Calculated properties

Compound & Symmetry & Method & Result \\
\hline
Be(BH4)2 & C2/c & r2SCAN+rVV10 & nearest-neighbour B–H distance 1.19 Å; nearest-neighbour Be–H distance 1.58 Å \\
Pd9CuAl2 & P4/mmm & DFT (r2SCAN) & mean Bader atomic volume of palladium 16.4 Å3; mean Bader atomic volume of copper 11.4 Å3; mean Bader atomic volume of aluminum 7.0 Å3 \\
Cs3UI6 & P42/m & r2SCAN+U & opposite-spin valence band edge below the VBM 1.58 eV; conduction band edge splitting ΔE$_{c}$ between spin channels 0.44 eV \\
GeNi$_{3}$Sc$_{2}$ & R-3m & DFT (r2SCAN) & L* 77; a* (CIELAB colour) -1; CIE 1976 b* coordinate 7; colour coordinate C* (CIELAB) 7 \\